Simulation summary

An O atom (bonded to O, and to Si of the surface) of intact adsorbed O3 on dried amorphous SiO2 surface with strained, exposed Si and a free OH density of 1.4 nm⁻² (coverage = 0.69/nm2) was studied in r²SCAN ΔSCF on r²SCAN+rVV10 geometries (remark: its lab check passed, but had no case like this; one small patch, and a learned potential made the glass; the surface is metastable, as it has a lower form), where its O 1s CLS in the initial-state approximation, relative to the substrate peak equals 2.08 eV.